First-principles data

PET-OMAD-S (machine-learned potential) predicts that Nb$_2$Ag in #69 has a G$_H$ of 40.52 GPa, a Young's modulus (Voigt–Reuss–Hill average) of 111.3 GPa, an isotropic Poisson ratio (VRH) of 0.373, a longitudinal sound speed in the polycrystalline material of 4.603 km/s, a polycrystalline transverse sound velocity of 2.068 km/s and a θ$_D$ from elastic constants of 269.3 K.
SevenNet-l3i5 (machine-learned potential) predicts that BaFe$_2$Ga$_5$ in #71 (remark: doubtful: it relaxed to a cell whose proportions differ from the given one's by over 8%) has a G$_H$ of 17.52 GPa, a Young's modulus (Voigt–Reuss–Hill average) of 46.16 GPa, an isotropic Poisson ratio (VRH) of 0.317, a longitudinal sound speed in the polycrystalline material of 3.217 km/s, a polycrystalline transverse sound velocity of 1.665 km/s and a θ$_D$ from elastic constants of 205.7 K.
SevenNet-0 (machine-learned potential) predicts that Co$_3$Pt$_2$PdNi$_2$ in #47 has a G$_H$ of 61.42 GPa, a Young's modulus (Voigt–Reuss–Hill average) of 166.3 GPa, an isotropic Poisson ratio (VRH) of 0.354, a longitudinal sound speed in the polycrystalline material of 4.604 km/s, a polycrystalline transverse sound velocity of 2.188 km/s and a θ$_D$ from elastic constants of 313.4 K.
MACE-MPA-0 (machine-learned potential) predicts that L10 VPt has a G$_H$ of 124.6 GPa, a Young's modulus (Voigt–Reuss–Hill average) of 318.7 GPa, an elastic stiffness coefficient c$_{11}$ of 459.7 GPa, an elastic stiffness coefficient c$_{12}$ of 127.2 GPa, an elastic stiffness coefficient c$_{13}$ of 148.1 GPa and an elastic stiffness coefficient c$_{33}$ of 399.3 GPa.
MACE-MPA-0 (machine-learned potential) predicts that CrRh2Pb in I4/mmm has a G$_H$ of 45.51 GPa, a Young's modulus (Voigt–Reuss–Hill average) of 123.5 GPa, a maximum zone-centre vibrational frequency of the computational cell of 186.2 cm-1, an isotropic Poisson ratio (VRH) of 0.357, a longitudinal sound speed in the polycrystalline material of 4.176 km/s and a polycrystalline transverse sound velocity of 1.969 km/s.
r2SCAN predicts that KHF$_2$ in #12 (on the lattice of TlHF2) has a G$_H$ of 6.62 GPa, a Young's modulus (Voigt–Reuss–Hill average) of 16.73 GPa, an isotropic Poisson ratio (VRH) of 0.264, a longitudinal sound speed in the polycrystalline material of 3.502 km/s and a polycrystalline transverse sound velocity of 1.982 km/s.
SevenNet-0 (machine-learned potential) gives Ba3Bi2P4 in C2/c (remark: doubtful: it relaxed to a cell whose proportions differ from the given one's by over 8%) a G$_H$ of 11.91 GPa, a Young's modulus (Voigt–Reuss–Hill average) of 32.06 GPa, an isotropic Poisson ratio (VRH) of 0.345, a longitudinal sound speed in the polycrystalline material of 3.061 km/s, a polycrystalline transverse sound velocity of 1.487 km/s and a θ$_D$ from elastic constants of 155.6 K.
PET-OMAD-S (machine-learned potential) predicts that Mg$_2$ZnHg$_9$S$_6$Te$_6$ in #8 has a G$_H$ of 13.34 GPa, a Young's modulus (Voigt–Reuss–Hill average) of 36.50 GPa, an isotropic Poisson ratio (VRH) of 0.368, a longitudinal sound speed in the polycrystalline material of 3.047 km/s, a polycrystalline transverse sound velocity of 1.392 km/s and a θ$_D$ from elastic constants of 152.2 K.
MACE-MPA-0 (machine-learned potential) gives La2SbTe in Imma a G$_H$ of 25.72 GPa, a Young's modulus (Voigt–Reuss–Hill average) of 66.00 GPa, an isotropic Poisson ratio (VRH) of 0.283, a longitudinal sound speed in the polycrystalline material of 3.665 km/s, a polycrystalline transverse sound velocity of 2.016 km/s and a θ$_D$ from elastic constants of 205.3 K.
PET-OMat-S (machine-learned potential) predicts that Y$_2$Pt$_{10}$Cd$_3$Ga in #38 has a G$_H$ of 50.36 GPa, a Young's modulus (Voigt–Reuss–Hill average) of 136.3 GPa, an isotropic Poisson ratio (VRH) of 0.353, a longitudinal sound speed in the polycrystalline material of 3.824 km/s, a polycrystalline transverse sound velocity of 1.821 km/s and a θ$_D$ from elastic constants of 235.7 K.
PBEsol predicts that Cu$_2$SnS$_2$Se in #36 has a G$_H$ of 25.45 GPa, a Young's modulus (Voigt–Reuss–Hill average) of 68.42 GPa, an isotropic Poisson ratio (VRH) of 0.344, a longitudinal sound speed in the polycrystalline material of 4.533 km/s, a polycrystalline transverse sound velocity of 2.210 km/s and a θ$_D$ from elastic constants of 269.4 K.
PET-MAD-S 1.6 (machine-learned potential) predicts that Sc$_2$Rh$_6$B in #225 has a G$_H$ of 78.53 GPa, a Young's modulus (Voigt–Reuss–Hill average) of 208.6 GPa, an elastic stiffness coefficient c$_{11}$ of 293.0 GPa, an elastic stiffness coefficient c$_{12}$ of 157.4 GPa, an elastic stiffness coefficient c$_{44}$ of 86.63 GPa and an isotropic Poisson ratio (VRH) of 0.328.
PET-OMat-S (machine-learned potential) gives Sr2YScAg4Zn4 in C2/m a G$_H$ of 17.18 GPa, a Young's modulus (Voigt–Reuss–Hill average) of 45.97 GPa, an isotropic Poisson ratio (VRH) of 0.338, a longitudinal sound speed in the polycrystalline material of 3.434 km/s, a polycrystalline transverse sound velocity of 1.700 km/s and a θ$_D$ from elastic constants of 198.8 K.
MACE-MPA-0 (machine-learned potential) gives ordered Y$_3$Sc$_{0.5}$Ga$_{0.5}$N$_4$ in #10 a G$_H$ of 84.68 GPa, a Young's modulus (Voigt–Reuss–Hill average) of 213.9 GPa, an isotropic Poisson ratio (VRH) of 0.263, a longitudinal sound speed in the polycrystalline material of 6.796 km/s, a polycrystalline transverse sound velocity of 3.853 km/s and a θ$_D$ from elastic constants of 531.4 K.
r2SCAN predicts that MoGe$_2$ in #180 has a G$_H$ of 116.3 GPa, a Young's modulus (Voigt–Reuss–Hill average) of 286.0 GPa, an elastic stiffness coefficient c$_{11}$ of 316.3 GPa, an elastic stiffness coefficient c$_{12}$ of 70.70 GPa, an elastic stiffness coefficient c$_{13}$ of 114.2 GPa and an elastic stiffness coefficient c$_{33}$ of 371.2 GPa.
MACE-MPA-0 (machine-learned potential) gives ordered ZnS$_{0.75}$Se$_{0.25}$ in #115 a G$_H$ of 29.71 GPa, a Young's modulus (Voigt–Reuss–Hill average) of 77.57 GPa, an elastic stiffness coefficient c$_{11}$ of 115.7 GPa, an elastic stiffness coefficient c$_{12}$ of 28.71 GPa, an elastic stiffness coefficient c$_{13}$ of 54.90 GPa and an elastic stiffness coefficient c$_{33}$ of 89.13 GPa.